DFT-r2SCAN predicts that Gd3CuGeS7 in P63 has a mean local plus induced spin moment per Gd atom of 7 μ_B.

DFT-r2SCAN predicts that PdAgSrF6 in P-31c has a mean local plus induced spin moment per Pd atom of 0.99 μ_B.